Computed values

We ran r2SCAN+rVV10 on the neutral Y vacancy (VY) in Y2CoNiB2N2 (space group P-4m2) (32-site supercell, all Δμ = 0 relative to the elemental phases) and found that its ΔEf is 4.92 eV. When the neutral Se vacancy (VSe) in a sheet of Nb3Se2 (niobium-rich, 45 atoms/cell) is calculated with HSE06 (remark: doubtful: it includes the strain energy of another functional's geometry), the ΔEf is 0.88 eV. We ran PET-OMat-S (machine-learned potential) on the neutral S self-interstitial (S(i)) in KLaGeS4 (space group P21) (28-site supercell, all Δμ = 0 relative to the elemental phases) and found that its ΔEf is 0.61 eV. When a neutral B interstitial (B(i)) in Sc2NiIn8 (space group P4/mmm) (33-site supercell, all Δμ = 0 relative to the elemental phases) is calculated with r2SCAN+rVV10, the ΔEf is 2.04 eV. When a neutral Ga-on-Ag antisite (GaAg) in AgGa3Al (space group P63mc) (40-site supercell, all Δμ = 0 relative to the elemental phases) is calculated with PET-MAD-S 1.6 (machine-learned potential), the ΔEf is 0.31 eV. When a neutral Rh-on-Hf antisite (RhHf) in Hf3Rh3Ni2B (space group P-62m) (27-site supercell, all Δμ = 0 relative to the elemental phases) is calculated with PBEsol, the ΔEf is 1.55 eV. When the neutral Sr vacancy (VSr) (site 3 of 3) in Sr3Ga3N5 (space group P-1) (44-site supercell, all Δμ = 0 relative to the elemental phases) is calculated with PBEsol (remark: doubtful), the ΔEf is 4.99 eV. When a neutral O interstitial (O(i)) in BaCaLa2Rh (space group P4/mmm) (30-site supercell, all Δμ = 0 relative to the elemental phases) is calculated with SevenNet-l3i5 (machine-learned potential), the ΔEf is -5.20 eV. We ran rVV10 on a neutral Ge interstitial in Ge2VF8 (space group C2/m) (33-atom cell, from the pure elements) (remark: doubtful) and found that its ΔEf is -0.19 eV. We ran r2SCAN on a neutral Sc-on-Ir antisite (ScIr) in Sc2Fe3Ir (space group R-3m) (24-site supercell, all Δμ = 0 relative to the elemental phases) and found that its ΔEf is 3.40 eV. We ran PBEsol on a neutral In-on-Pd antisite (InPd) (site 3 of 3) in Ba2Pd4InSn3 (space group P-4m2) (30-site supercell, all Δμ = 0 relative to the elemental phases) and found that its ΔEf is 0.69 eV. When the neutral In vacancy (VIn) (site 1 of 5) in In5Ga2P6As (space group R3m) (42-site supercell, all Δμ = 0 relative to the elemental phases) is calculated with TM (remark: doubtful: it includes the strain energy of another functional's geometry), the ΔEf is 3.84 eV. We ran MACE-MPA-0 (machine-learned potential) on the neutral Si vacancy (VSi) (next to 2 Ir, 5 Ni and 6 Si) in IrNi3Si4 (space group R3) (32-site supercell, all Δμ = 0 relative to the elemental phases) and found that its ΔEf is 0.29 eV. We ran r2SCAN on a neutral Ag-on-Cu antisite (site 1 of 2) in AgCu2I4 (space group I-4) (35-atom cell, from the pure elements) and found that its ΔEf is 0.04 eV. We ran PBEsol on the neutral Sc vacancy (Vac(Sc)) (site 1 of 2) in Sc2ZnVO6 (space group P1) (30-site supercell, all Δμ = 0 relative to the elemental phases) and found that its ΔEf is 6.13 eV. We ran r2SCAN on a neutral H interstitial (H(i)) in LaRhGa (space group P4/nmm) (24-site supercell, all Δμ = 0 relative to the elemental phases) and found that its ΔEf is -0.74 eV. We ran r2SCAN+D3(BJ) on a neutral Br-on-Li antisite in Li2PdBr6 (space group P-31m) (27-atom cell, from the pure elements) (remark: doubtful) and found that its ΔEf is 5.64 eV. We ran r2SCAN on the neutral C self-interstitial (C(i)) in NbW3Mo2C3 (space group P3m1) (36-site supercell, all Δμ = 0 relative to the elemental phases) and found that its ΔEf is 0.80 eV. We ran r2SCAN-L on the neutral Rh vacancy (VRh) (4-fold site) in YRh6Si4 (space group P-6m2) (33-site supercell, all Δμ = 0 relative to the elemental phases) (remark: doubtful: it includes the strain energy of another functional's geometry) and found that its ΔEf is 1.82 eV. When a neutral Mn-on-Ga antisite in MnPd3Ga2 (space group P4/mmm) (24-atom cell, from the pure elements) is calculated with PET-OMat-S (machine-learned potential) (remark: doubtful: it relaxed to a cell whose proportions differ from the given one's by over 8%), the ΔEf is 0.46 eV. When the neutral Y self-interstitial (Y(i)) in YScSe2 (space group P4/mmm) (32-site supercell, all Δμ = 0 relative to the elemental phases) is calculated with r2SCAN (remark: doubtful: a label or description may not fit the structure that was computed), the ΔEf is 3.06 eV. When the neutral Y vacancy (VY) (next to 4 As and 2 Sb) in Y4As3Sb (space group Cmmm) (32-site supercell, all Δμ = 0 relative to the elemental phases) is calculated with optB88-vdW (remark: doubtful: it includes the strain energy of another functional's geometry), the ΔEf is 5.41 eV. When a neutral Te-on-Zn antisite (TeZn) (site 3 of 3) in CdZn3S2Te2 (space group Pm) (32-site supercell, all Δμ = 0 relative to the elemental phases) is calculated with r2SCAN, the ΔEf is 3.24 eV. When a neutral Pt-on-Rh antisite in Mo2RhPt (space group P4/mmm) (32-atom cell, from the pure elements) is calculated with r2SCAN+rVV10+SOC, the ΔEf is -0.08 eV. When the neutral Se vacancy (VSe) (site 4 of 4) in KCr5Se8 (space group C2/m) (28-site supercell, all Δμ = 0 relative to the elemental phases) is calculated with r2SCAN, the ΔEf is 2.51 eV. When the neutral Sr vacancy (VSr) (site 2 of 2) in Sr3Al2SnO9 (space group P-3m1) (45-site supercell, all Δμ = 0 relative to the elemental phases) is calculated with SevenNet-l3i5 (machine-learned potential), the ΔEf is 8.40 eV. When the neutral Ta vacancy (VTa) (9-fold site) in Ta2Si (space group Pnma) (silicon-rich, 24 atoms/cell) is calculated with OFR2 (remark: doubtful: it includes the strain energy of another functional's geometry), the ΔEf is 2.67 eV. We ran LDA on the neutral Ni vacancy (VNi) (12-fold site) in Sc3Ni7B2 (space group C2/m) (36-site supercell, all Δμ = 0 relative to the elemental phases) (remark: doubtful: it includes the strain energy of another functional's geometry) and found that its ΔEf is 2.85 eV. We ran LDA on the neutral P vacancy (VP) (next to 4 In) in In5AlP2As4 (space group P3m1) (48-site supercell, all Δμ = 0 relative to the elemental phases) (remark: doubtful: it includes the strain energy of another functional's geometry) and found that its ΔEf is 2.53 eV. We ran HSE06 on the neutral Cu self-interstitial (Cu(i)) in CuNiIrS4 (space group Imma) (28-site supercell, all Δμ = 0 relative to the elemental phases) (remark: doubtful: it includes the strain energy of another functional's geometry) and found that its ΔEf is 0.96 eV. We ran HSE06 on a neutral H interstitial in Sr6ZnIn (space group C2/m) (32-atom cell, from the pure elements) (remark: doubtful: it includes the strain energy of another functional's geometry) and found that its ΔEf is -0.68 eV. We ran SevenNet-0 (machine-learned potential) on the neutral Sn vacancy (VSn) (site 2 of 6) in CdSn6ZnO8 (space group Pm) (32-site supercell, all Δμ = 0 relative to the elemental phases) (remark: doubtful: it includes the strain energy of another functional's geometry) and found that its ΔEf is 0.99 eV.